Simulation summary

Task: estimate the SCAN result for orthorhombic Co₃Fe (Cmmm).
Answer: E_form -0.07 eV/atom

Q: What does RPBE give for monoclinic AlGa₅N₆ (Cm) (+4.5% isotropic strain within the (100) plane)?
A: The atomic volume is 12.7 Å3/atom.

Task: estimate the PBEsol result for β-Zr₂N₂S.
Answer: average electron effective mass 0.42 mₑ

Task: estimate the PBEsol result for hexagonal TiC (P6₃mc) (fixed SnC cell).
Answer: theoretical VBM–CBM gap 0.94 eV